Computed values

Q: What does PET-OMat-S (machine-learned potential) give for GaP (space group F-43m) (on the lattice of GaAs)?
A: The bulk modulus is 37 GPa.
Experimentally, unstrained GaP (cubic, F-43m) has a bulk modulus of 89 GPa.

Q: What does MACE-MPA-0 (machine-learned potential) give for B20 NiSi (space group P213) (-4.5% uniaxial strain along [111], other dimensions held)?
A: The energy relative to the unstrained cell is 22.24 meV/atom and the uniaxial stress, positive in tension is -14.95 GPa.

Q: What does PBEsol give for trigonal Y2O2S (ε_biax = +2% in the (11-20) plane, all other strains zero)?
A: The mean electron effective mass is 0.65 electron masses.

Q: What does GW (G0W0@PBE) give for cubic CaZrO3 (lattice fixed to that of SrZrO3)?
A: The calculated band gap is 4.78 eV.